First-principles data

| Formula | Symmetry | Case | Functional | Remark | Result | lab value |
|---|---|---|---|---|---|---|
| NbTi3O8 | Cmmm | - | HSE | - | theoretical band gap 0.00 eV | - |
| C2N4O4S3 | C2/c | pressurized to 3 GPa | rVV10 | - | hole conductivity effective mass (directional harmonic mean) 2.329 m0 | - |
| MnNa2KO3 | Pnma | - | PBE+U | - | lattice constant a 6.464 Å; cell length b 6.421 Å; lattice parameter c 10.42 Å | - |
| C4H5N3O2 | P1 | uniaxial ε_[010] = +2%, ε⊥ = 0 | rVV10 | - | hole conductivity effective mass (directional harmonic mean) 1.551 m0; strain energy per atom 0.426 meV atom⁻¹; σ_uniaxial (tensile > 0) 0.705 GPa | - |
| FeMnCsCl6 | P-31c | - | MACE-MPA-0 (machine-learned potential) | not the ground state | Hill shear modulus 6.92 GPa; aggregate Young's modulus Y (VRH) 18.28 GPa; maximum zone-centre phonon frequency ω_max of the modelled cell 270.2 cm-1; energy relative to the P312 ordering -0.020 meV atom⁻¹; VRH Poisson's ratio 0.321; polycrystalline longitudinal elastic wave velocity vl 3.193 km s⁻¹ | - |
| Ni4PtPd2Fe | Pmmm | - | optB86b-vdW | - | magnetic moment per atom 0.79 Bohr magnetons per atom | - |
| indium β-alumina (Al11InO17) | - | biaxially strained by +1% in the (10-10) plane | GGA-PBEsol | without LO-TO splitting | highest optical phonon frequency at Γ 985 cm-1 | - |
| MgNa2SnS4 | I-4 | - | GGA-PBEsol | - | hole conductivity effective mass (directional harmonic mean) 0.722 m0; Hill shear modulus 7.55 GPa; aggregate Young's modulus Y (VRH) 20.59 GPa; C11 61.53 GPa; C12 25.45 GPa | - |
| α-Zn3P2 | P42/nmc | - | r²SCAN | - | lattice constant a 8.034 Å; lattice parameter c 11.32 Å; density ρ 4.694 g/cc; avg. NN distance rNN 2.342 Å; minimum first-shell distance around Zn 2.314 Å; longest Zn–neighbour distance in the first coordination sphere 2.588 Å | a = 8.11, c = 11.47 Å (Zn3P2 type), density 4.55 g/cm³ (tetragonal D5_9 type) |
| Cu2Rb2STe | Amm2 | [010] axis strained uniaxially by +1.5% | PET-MAD-S 1.6 (machine-learned potential) | - | cell volume per atom 34.6 Å³ per atom | - |
| Al3Ti5 | I4/mcm | using the Zr5Al3 cell parameters | PBEsol+DMFT | - | largest persistent d-electron local moment in the paramagnet 0.537 μB; largest unscreened (instantaneous) d-shell local moment 1.734 μB; quasiparticle mass enhancement 1.479 | - |
| Ti2N2S | Cmc21 | uniaxial ε_[001] = +2%, ε⊥ = 0 | MS1 | - | theoretical smallest valence-to-conduction band gap at the same k-point 1.692 eV | - |
| VMoO5 | P4/n | - | HSE | - | magnetic moment per atom 0.14 Bohr magnetons per atom | - |
| LiRb2NF6 | Fm-3m | - | HSE | doubtful | hole conductivity effective mass (directional harmonic mean) 3.045 m0 | - |
| ordered AgTe0.5S0.5 | Cmc21 | - | r²SCAN | - | cell volume per atom 24.9 Å³ per atom | - |
| V3Co2 | C2/c | - | BEEF-vdW | - | density of states within about 0.2 eV of the Fermi energy 1.285 states/eV per atom | - |